DFT results

When MgO₁₂P₃Ti₂ in R3̄c, #167 is calculated with r2SCAN+U, the magnetic moment is 0.06 Bohr magnetons per atom.

We ran DFT (r2SCAN) on Sc4Co2Ni in R-3m and found that its magnetic moment is 0.00 Bohr magnetons per atom.

When RbZrVF7 in Cmcm is calculated with r2SCAN+U, the magnetic moment is 0.00 Bohr magnetons per atom.

When Mo₂Ni₅Pt₅ in C2/m, #12 is calculated with DFT (r2SCAN), the magnetic moment is 0.00 Bohr magnetons per atom.

When AgPaRbTe₃ in Cmcm, #63 is calculated with r2SCAN+rVV10, the magnetic moment is 0.00 Bohr magnetons per atom.

When Ce₂Cl₁₂In₅ in C2/m, #12 is calculated with r2SCAN+U, the magnetic moment is 0.00 Bohr magnetons per atom.

When Cr₄O₁₂PaZn₃ in Im3̄, #204 is calculated with r2SCAN+U, the magnetic moment is 0.00 Bohr magnetons per atom.

When AuCo₂Sc₅ in I4/mcm, #140 is calculated with DFT (r2SCAN), the magnetic moment is 0.00 Bohr magnetons per atom.

We ran r2SCAN+rVV10 on Cu(NH3)5F2·NH3 in P21 and found that its magnetic moment is 0.00 Bohr magnetons per atom.

When Cl₆InRb₂Ti in P2₁/c, #14 is calculated with r2SCAN+U+rVV10, the magnetic moment is 0.10 Bohr magnetons per atom.

We ran r2SCAN+U+rVV10 on Tl2WBr4Cl2 in C2/m and found that its magnetic moment is 0.00 Bohr magnetons per atom.

When Mn₂Si₂U in I4/mmm, #139 is calculated with DFT (r2SCAN), the magnetic moment is 0.00 Bohr magnetons per atom.

When NiSc₃Si₃ in Pnma, #62 is calculated with DFT (r2SCAN), the magnetic moment is 0.04 Bohr magnetons per atom.

When GeMnNiRh in I4̄m2, #119 is calculated with DFT (r2SCAN), the magnetic moment is 1.09 Bohr magnetons per atom.

When FeLi₄O₁₂Po₃ in P2, #3 is calculated with DFT (r2SCAN), the magnetic moment is 0.00 Bohr magnetons per atom.

We ran DFT (r2SCAN) on EuNaP₂Pt₂ in P6₃/mmc, #194 and found that its magnetic moment is 1.11 Bohr magnetons per atom.